First-principles data

[PBEsol on HSE06 geometries] alpha-quartz O2Si (P3221, trigonal), S-C pair (SO–CO), charge +1, spin 1/2, about C1 symmetry, nucleus: C with 1 S at 1.76 Å and 2 Si at 1.86 Å, part of the defect and with the most spin: carbon-13 contact hyperfine coupling = 57.1 MHz, ¹³C anisotropic hyperfine parameter b (A∥ = a + 2b) = 61.1 MHz, spin density integrated over the atom's Voronoi cell = 0.662 electrons
[PBEsol on HSE06 geometries] 4H-CSi, P-B pair (PSi–BC), 4H polytype, charge +1, spin 1/2, on the quasi-cubic site of C and the quasi-cubic site of Si, about C1 symmetry, nucleus: C with 4 Si at 1.87 to 1.89 Å, 3.14 Å from the atom with the most spin: carbon-13 contact hyperfine coupling = 1.51 MHz, ¹³C anisotropic hyperfine parameter b (A∥ = a + 2b) = 2.82 MHz, spin density integrated over the atom's Voronoi cell = 0.025 electrons